First-principles data

Crystal & Space group & System & Functional & Remark & Result \\
\hline
Li$_2$MgIn & Fm$\bar{3}$m & (110) surface plane, 14.1 Å film & DFT (PBEsol) & - & density of states within about 0.2 eV of the Fermi energy 0.403 states/eV per atom \\
CoPdNi$_2$ & P$\bar{6}$m2 & (11$\bar{2}$0) surface plane, 7.7 Å film & DFT (PBEsol) & - & density of states within about 0.2 eV of the Fermi energy 1.366 states/eV per atom; spin polarisation of the electronic states near the Fermi level -73.25 %; maximum site-projected spin moment 1.996 μ_B \\
NiAgCu$_2$ & I4/mmm & (100) surface plane, 9.3 Å film & r2SCAN+rVV10 & - & density of states within about 0.2 eV of the Fermi energy 0.504 states/eV per atom \\
Pd$_4$AuSn & C2/m & (110) surface plane, 3.6 Å film & r2SCAN+D3(BJ)+SOC & - & density of states within about 0.2 eV of the Fermi energy 0.740 states/eV per atom \\
LaMn2SiN & Cmcm & - & DFT (PBEsol) & not the ground state & density of states within about 0.2 eV of the Fermi energy 0.675 states/eV per atom; spin polarisation of the electronic states near the Fermi level -19.36 %; Hill-averaged shear modulus G$_H$ 78.63 GPa; Hill Young's modulus E$_H$ 202.4 GPa; maximum site-projected spin moment 1.132 μ_B; polycrystalline Poisson's ratio ν (Hill average) 0.287 \\
NiWP$_2$ & P6$_3$/mmc & (10$\bar{1}$0) surface plane, 14.4 Å film & DFT-LDA & - & density of states within about 0.2 eV of the Fermi energy 0.441 states/eV per atom \\
CuSn4 & P4/nbm & (100) surface, 12.6 Å film & HSEsol+SOC & doubtful: the cells may differ in a second way, such as a distortion that only some of them made, so their differences needn't come from the stated change & density of states within about 0.2 eV of the Fermi energy 0.358 states/eV per atom \\
Ni2AgAl3 & P3m1 & (11-20) surface, 8.3 Å film & GAM & - & density of states within about 0.2 eV of the Fermi energy 0.650 states/eV per atom \\
Ag$_2$Sn & I4/mmm & (100) surface plane, 9.1 Å film & DFT (PBEsol) & - & density of states within about 0.2 eV of the Fermi energy 0.320 states/eV per atom \\
HfW$_2$TiO$_8$ & Immm & (001) surface plane, 10.3 Å film & r2SCAN meta-GGA & - & density of states within about 0.2 eV of the Fermi energy 0.447 states/eV per atom \\
FeNiTe & P$\bar{3}$m1 & - & rVV10 & - & density of states within about 0.2 eV of the Fermi energy 0.744 states/eV per atom; spin polarisation of the electronic states near the Fermi level -9.74 %; orbital contribution to the magnetic moment of the most magnetic element 0.051 μ_B; Hill-averaged shear modulus G$_H$ 21.98 GPa; Hill Young's modulus E$_H$ 58.20 GPa; elastic stiffness constant C$_{11}$ 143.4 GPa \\
CrMn3Te8 & R-3m & sheet, 2 layers & r2SCAN+rVV10 & - & density of states within about 0.2 eV of the Fermi energy 0.321 states/eV per atom; spin polarisation of the electronic states near the Fermi level 62.43 %; maximum site-projected spin moment 3.557 μ_B \\
Ti$_8$In & I4/mmm & (100) surface plane, 4.4 Å film & HSE06 hybrid DFT & - & density of states within about 0.2 eV of the Fermi energy 0.755 states/eV per atom \\
TlFeS$_2$ & C2/m & (100) surface plane, 10.1 Å film & DFT-LDA & not the ground state; doubtful & density of states within about 0.2 eV of the Fermi energy 0.725 states/eV per atom \\
MgZn2-type Mg$_2$Eu & - & (10$\bar{1}$0) surface plane, 16.2 Å film & r2SCAN meta-GGA & - & density of states within about 0.2 eV of the Fermi energy 0.929 states/eV per atom; spin polarisation of the electronic states near the Fermi level 23.75 %; maximum site-projected spin moment 7.246 μ_B \\
rock-salt InSe & Fm-3m & (001) surface, 8.7 Å film & DFT-LDA & - & density of states within about 0.2 eV of the Fermi energy 0.415 states/eV per atom \\
Ir3Cu2 & R-3m & - & r2SCAN meta-GGA & - & density of states within about 0.2 eV of the Fermi energy 0.905 states/eV per atom \\
In4AlN2As3 & R3m & - & DFT (PBEsol) & - & density of states within about 0.2 eV of the Fermi energy 0.144 states/eV per atom; Hill-averaged shear modulus G$_H$ 28.26 GPa; Hill Young's modulus E$_H$ 75.30 GPa; elastic stiffness constant C$_{11}$ 113.9 GPa; elastic stiffness constant C$_{12}$ 51.50 GPa; elastic stiffness constant C$_{13}$ 48.89 GPa \\
TiGe2 & P6222 & (0001) surface, 11.3 Å film & GAM & - & density of states within about 0.2 eV of the Fermi energy 0.612 states/eV per atom \\
YB & Cmcm & (100) surface plane, 5.3 Å film & HISS & - & density of states within about 0.2 eV of the Fermi energy 0.394 states/eV per atom \\
TaW$_2$MoP$_4$ & P$\bar{6}$m2 & (11$\bar{2}$0) surface plane, 4.8 Å film & HISS & - & density of states within about 0.2 eV of the Fermi energy 0.240 states/eV per atom \\
Ta$_2$W & I4/mmm & (001) surface plane, 19.5 Å film & DFT (PBEsol) & - & density of states within about 0.2 eV of the Fermi energy 0.880 states/eV per atom \\
Ni$_3$Si$_4$ & C2/m & (001) surface plane, 13.5 Å film & r2SCAN+rVV10 & - & density of states within about 0.2 eV of the Fermi energy 0.303 states/eV per atom \\
HfNb$_2$VC$_4$ & I4/mmm & (100) surface plane, 11.1 Å film & r2SCAN meta-GGA & - & density of states within about 0.2 eV of the Fermi energy 0.425 states/eV per atom \\